Calculated properties

| Compound | Space group | System | Functional | Remark | Result |
|---|---|---|---|---|---|
| B6 Nb5 | Cmmm | (110)-oriented top face, current direction [001], single-crystalline, specularity p = 0, a axis shorter than b | r²SCAN + a Boltzmann size-effect model | not checked against measurements; its bulk resistivity comes from a calculation that missed its lab check | ρ(295 K) of a square wire, w = h = 5 nm 43.4 μΩ·cm; ρ(295 K) of a square wire, w = h = 10 nm 28.5 μΩ·cm; ρ(295 K) of a square wire, w = h = 20 nm 20.8 μΩ·cm |
| α-molybdenum monoboride | - | monocrystalline with (001) top facet, current flow along [100], zero surface specularity | r²SCAN + a Boltzmann size-effect model | not checked against measurements; its bulk resistivity comes from a calculation that missed its lab check | ρ(295 K) of a square wire, w = h = 5 nm 30.1 μΩ·cm; ρ(295 K) of a square wire, w = h = 10 nm 20.9 μΩ·cm; ρ(295 K) of a square wire, w = h = 20 nm 16.2 μΩ·cm |
| platinum cobalt oxide delafossite | - | orientation-averaged, single crystal, diffuse surface scattering (p = 0) | RPBE + a Boltzmann size-effect model | not checked against measurements; its bulk resistivity comes from a calculation that missed its lab check | ρ(295 K) of a square wire, w = h = 5 nm 3020 μΩ·cm; ρ(295 K) of a square wire, w = h = 10 nm 1770 μΩ·cm; ρ(295 K) of a square wire, w = h = 20 nm 1100 μΩ·cm; ρ(295 K) of a square wire, w = h = 50 nm 677 μΩ·cm |